{"compound": "Au2AlBi", "space_group": "R-3m", "method": "r²SCAN", "bandwidth of hyperbolic dispersion [eV]": 0.00, "mean ε2 over 800–2500 nm (interband only, no Drude term)": 41}
{"compound": "Ni5Pd", "space_group": "Cmmm", "method": "r²SCAN", "elastic stiffness constant C44 [GPa]": 122, "elastic stiffness constant C55 [GPa]": 121, "elastic stiffness constant C66 [GPa]": 124}
{"compound": "Rb3Y3PuO8", "space_group": "R-3m", "method": "r²SCAN", "local magnetic moment on Pu [μ_B]": 3.56}
{"compound": "MoPtSi", "space_group": "Pnma", "method": "r²SCAN", "mean ε2 over 800–2500 nm (interband only, no Drude term)": 33}
{"compound": "Ti6ZnC", "space_group": "R-3", "method": "r²SCAN", "magnetisation μ_0M [T]": 0.13, "Fermi-level spin polarization [%]": -14}
{"compound": "HoMn2Ge2", "space_group": "I4/mmm", "method": "r²SCAN", "ρλ along the worst axis [×10⁻¹⁶ Ω m²]": 37.2}
{"compound": "La3Au2Ga9", "space_group": "Immm", "method": "r²SCAN", "average partial charge on lanthanum by Bader partitioning [e]": 1.43, "average partial charge on gold by Bader partitioning [e]": -1.06, "average partial charge on gallium by Bader partitioning [e]": -0.24}
{"compound": "Ni6Zn5Ga", "space_group": "P2/m", "method": "r²SCAN", "shear modulus [GPa]": 72.8, "Young's modulus of elasticity [GPa]": 191, "Poisson's coefficient ν": 0.31, "calculated density [g/cm³]": 8.92, "bulk modulus of elasticity [GPa]": 172, "universal anisotropy index A^U": 1.9}
{"compound": "C6H2Cl3I", "space_group": "P21/c", "method": "HSE06", "calculated lowest direct bandgap [eV]": 4.30, "calculated electronic band gap E_g with SOC included [eV]": 4.19, "calculated minimum direct band gap with spin-orbit coupling [eV]": 4.23}
{"compound": "Tl2MgSiS4", "space_group": "I-42m", "method": "HSE06", "calculated band gap E_g [eV]": 1.44}
{"compound": "Y4BiSe3", "space_group": "Cmmm", "method": "r2SCAN+rVV10", "B_0 [GPa]": 78}
{"compound": "Ba2Y2Mn4O11", "space_group": "Cmmm", "method": "r2SCAN+U shifted to the HSE06 gap", "static refractive index n(0)": 2.23, "electronic contribution to the dielectric constant": 4.97, "refractive index at 589 nm": 2.35, "Δn(λ → ∞)": 0.102, "refractive-index anisotropy at 589 nm": 0.213, "Abbe number": 10}
{"compound": "LaCe3Sm2N6", "space_group": "C2/m", "method": "r²SCAN", "closest Ce–N contact distance [Å]": 2.47, "closest Sm–N contact distance [Å]": 2.55, "closest La–N contact distance [Å]": 2.62}
{"compound": "Mg2AuAl", "space_group": "P63/mmc", "method": "r²SCAN", "ε_2^inter(3 eV)": 21, "ε_2^inter(5 eV)": 3.9}
{"compound": "Ag8SiTe6", "space_group": "Pmn21", "method": "r2SCAN+rVV10 shifted to the HSE06 gap", "static refractive index n(0)": 3.20, "electronic contribution to the dielectric constant": 10.2, "refractive index at 589 nm": 3.76, "Δn(λ → ∞)": 0.084, "refractive-index anisotropy at 589 nm": 0.121, "direct absorption onset at α = 1 μm⁻¹ [eV]": 1.27}
{"compound": "NbMn3Rh4", "space_group": "P4/mmm", "method": "r²SCAN", "calculated band gap E_g [eV]": 0.00}
{"compound": "C2H14F4N2O2V", "space_group": "P-1", "method": "r2SCAN+U+rVV10", "electron effective mass at 7° from [1−10] [m_0]": 17}
{"compound": "CsK2AuO", "space_group": "P4/mmm", "method": "r2SCAN+rVV10 shifted to the HSE06 gap", "calculated excess of the optical onset over the energy gap [eV]": 0.27, "direct absorption onset at α = 10 μm⁻¹ [eV]": 3.39, "direct contribution to the absorption coefficient at 589 nm [per μm]": 5.7, "limiting efficiency of a 0.5-micrometre-thick solar cell based on the direct absorption spectrum [%]": 22.0}
{"compound": "Pt12In3Ga", "space_group": "P4/mmm", "method": "r²SCAN", "Pt 5d projected DOS at the Fermi level (states/eV per Pt atom)": 0.87, "In 5s projected DOS at the Fermi level (states/eV per In atom)": 0.17, "In 5p projected DOS at the Fermi level (states/eV per In atom)": 0.11, "Ga 4s projected DOS at the Fermi level (states/eV per Ga atom)": 0.11, "Ga 4p projected DOS at the Fermi level (states/eV per Ga atom)": 0.12}
{"compound": "Na5ClF4", "space_group": "C2/m", "method": "r²SCAN", "closest Na–F contact distance [Å]": 2.24, "closest Na–Cl contact distance [Å]": 2.66}
{"compound": "MgRuSbO6", "space_group": "P42nm", "method": "r²SCAN", "elastic stiffness constant C11 [GPa]": 238, "elastic stiffness constant C12 [GPa]": 176, "elastic stiffness constant C13 [GPa]": 125, "elastic stiffness constant C33 [GPa]": 408, "elastic stiffness constant C44 [GPa]": 100, "elastic stiffness constant C66 [GPa]": 193}
{"compound": "Ni5Cu7", "space_group": "Cmmm", "method": "r²SCAN", "closest Ni–Cu contact distance [Å]": 2.46, "distance between nearest copper atoms [Å]": 2.47, "distance between nearest nickel atoms [Å]": 2.48}
{"compound": "PdSeS", "space_group": "P3m1", "method": "r2SCAN+rVV10", "ratio of absorption cross-section to particle volume for a small sphere suspended in water at wavelengths of 400 to 700 nm [μm²/μm³]": 13, "ratio of absorption cross-section to particle volume for a small sphere suspended in water at wavelengths of 700 to 1350 nm [μm²/μm³]": 3.9}
{"compound": "Rh2Ir2Cu", "space_group": "P-3m1", "method": "r²SCAN", "ΔE_f [eV atom⁻¹]": 0.05}
{"compound": "AgAl5", "space_group": "P4/mmm", "method": "r²SCAN", "ε′(633 nm)": -37, "ε_2 at 633 nm": 35}
{"compound": "C11H13BrO", "space_group": "P21", "method": "r2SCAN+rVV10", "effective mass of electrons [m_0]": 4.00}
{"compound": "Tl2BeSnSe4", "space_group": "I-4", "method": "r2SCAN+rVV10", "6s orbital population per Tl atom (occupied states)": 1.9, "occupied Tl 6s band center relative to the valence band maximum [eV]": -4.48, "6p orbital population per Tl atom (occupied states)": 0.9, "5s orbital population per Sn atom (occupied states)": 1.3, "occupied Sn 5s band center relative to the valence band maximum [eV]": -7.99, "5p orbital population per Sn atom (occupied states)": 2.1}
{"compound": "Zr8CO3", "space_group": "C2/m", "method": "r²SCAN", "average partial charge on zirconium by Bader partitioning [e]": 0.87, "average partial charge on carbon by Bader partitioning [e]": -2.20, "average partial charge on oxygen by Bader partitioning [e]": -1.50}
{"compound": "Ta5W", "space_group": "C2/m", "method": "r²SCAN", "colour parameter L*": 72, "CIE a*": 3, "CIE 1976 b* coordinate": -2, "chroma in the CIE L*a*b* colour space": 3}
{"compound": "Y3Mn2C6", "space_group": "P63/m", "method": "r2SCAN+SOC", "magnetic anisotropy constant K [MJ/m³]": -0.28, "E_MAE [meV per magnetic atom]": -0.12, "magnetization due to electron spin [T]": 0.24}
{"compound": "CaLaRh2As2", "space_group": "Imm2", "method": "r²SCAN", "4s orbital population per As atom (occupied states)": 1.6, "arsenic 4s band centre (filled states only, Fermi level at zero) [eV]": -11.34, "4p orbital population per As atom (occupied states)": 3.8, "arsenic 4p band centre (filled states only, Fermi level at zero) [eV]": -3.45}
{"compound": "Y6AuIn5", "space_group": "Cmmm", "method": "r²SCAN", "5p orbital population per In atom (occupied states)": 2.3, "indium 5p band centre (filled states only, Fermi level at zero) [eV]": -2.18}